An O atom (bonded to 2 In and 1 Zn; 3.59 Å from the defect) at an O vacancy holding one H (charge +1; as H on metal; the missing O was bonded to 1 In, 1 Ga and 1 Zn; nearest metals In at 1.9 Å, Ga at 2.3 Å, Zn at 2.4 Å, In at 2.8 Å and In at 3.4 Å) in amorphous InGaZnO4 was studied in r2SCAN (remark: such values missed their lab check; a learned potential made the glass), where its ¹⁷O QCC (C_Q) equals 4.92 MHz and its η (EFG) equals 0.12.